Crystal; Space group; Theory; ab-plane effective electron mass [m_0]; me* along c [m_0]
InTmTl₂Br₆; R3; r2SCAN+rVV10; 3.6; 0.70